DFT results

r2SCAN predicts that SrAgAl<sub>5</sub>Ga (P4mm, tetragonal) has a density of states within about 0.4 eV of the Fermi energy of 0.243 states/eV per atom and a mixing enthalpy with respect to P4/mmm SrAgAl<sub>6</sub> and P4/mmm SrAgGa<sub>6</sub> of -44.99 meV atom⁻¹. PBEsol predicts that neutral interstitial H in Ni<sub>3</sub>Cu<sub>4</sub> (I4/mmm, tetragonal) (35-atom cell, Cu-rich) has an energy of formation of -0.2 eV. PBEsol+DMFT gives HfTi<sub>7</sub>Ta<sub>4</sub>Fe<sub>4</sub> (C2/m, monoclinic) a maximum dynamically screened moment of a d shell in the paramagnetic state of 0.479 μ_B, a largest instantaneous d-shell magnetic moment of 1.755 μ_B and an effective mass enhancement of 1.331. PBEsol predicts that Li<sub>2</sub>BrI (I-42d, tetragonal) (remark: without LO-TO splitting) has a highest Γ-point phonon frequency of 359 cm⁻¹. PET-OMAD-S (machine-learned potential) gives a neutral Ge-site vacancy (site 3 of 3) in Ge<sub>3</sub>Si (P2<sub>1</sub>/m, monoclinic) (32-atom cell, Ge-rich) an energy of formation of 2.2 eV. HSE12s predicts that the (010) surface of Hf2ZrCoCu2Al3 (Amm2) (5.6 Å film) (remark: doubtful: it includes the strain energy of another functional's geometry) has a surface formation energy of 2.1 J/m^2. HISS+SOC gives a (010)-oriented RuSeTe surface (P2<sub>1</sub>/c, monoclinic) (12.3 Å film) (remark: doubtful: it includes the strain energy of another functional's geometry) a surface formation energy of 1.1 J/m^2. PBEsol gives a neutral Ni-site vacancy (next to 5 Fe, 4 Ni and 3 Rh) in Fe<sub>4</sub>Rh<sub>4</sub>Ni<sub>5</sub> (P-1, triclinic) (26-atom cell) a density of states within about 0.4 eV of the Fermi energy of 1.174 states/eV per atom, a spin polarisation in the vicinity of the Fermi level of -15.75 %, a net μ<sub>spin</sub> per cell of 31.8 μ_B and a largest local magnetic moment (spin contribution) of 2.873 μ_B. PBEsol+DMFT gives RbNiC<sub>2</sub>N<sub>2</sub>Cl (I4/mmm, tetragonal) a maximum dynamically screened moment of a d shell in the paramagnetic state of 1.781 μ_B and a largest instantaneous d-shell magnetic moment of 1.857 μ_B. PET-OMAD-S+D3(BJ) (machine-learned potential) predicts that TiSn4S5Se5 (Cm) (remark: doubtful: it relaxed to a cell whose proportions differ from the given one's by over 8%) has a lowest q = 0 optical phonon frequency ν<sub>opt</sub> (minus sign if imaginary) of 36.26 cm⁻¹. LDA gives Al5P2As3 (C2) (remark: doubtful: it includes the strain energy of another functional's geometry) an enthalpy of formation of -0.5 eV per atom. MS-B86bl predicts that Hg<sub>3</sub>TeSe<sub>2</sub> (Pm, monoclinic) (remark: doubtful: it includes the strain energy of another functional's geometry) has a mixing enthalpy with respect to R3m HgSe and R3m HgTe of 8.649 meV atom⁻¹. r2SCAN predicts that an As atom occupying a Te lattice site (site 1 of 2) in Y<sub>4</sub>SiGeTe<sub>2</sub> (P2/m, monoclinic) (1 in 8) has a substitution energy E<sub>sub</sub> of 0.7 eV. LDA predicts that a Pb atom occupying an Ag lattice site in Ca<sub>2</sub>IrAgC (P4/mmm, tetragonal) (1 in 6) has a density of states within about 0.4 eV of the Fermi energy of 0.371 states/eV per atom. r2SCAN gives Sr4Zn (I4/mmm) a B<sub>0</sub> of 16 GPa. rMS-RPBEl gives the (11-20) surface of BaNiSn2 (R-3m) (8.7 Å film) (remark: doubtful) a density of states within about 0.2 eV of the Fermi energy of 0.638 states/eV per atom.